DFT results

Q: What does evGW0@r²SCAN give for AlBNP (space group Pmc2_1)?
A: The calculated smallest direct gap is 2.094 eV.

Q: What does SOGGA11-X give for CsAuF6 (space group R-3) (ε_biax = -3% in the (10-10) plane, all other strains zero)?
A: The calculated band gap is 7.02 eV.